Computed values

formula	symmetry	theory	energy of mixing from OsIn3 and FeIn3 in the P42/mnm structure [meV/atom]
orthorhombic FeOs₃In₁₂	Amm2	AM05	3.258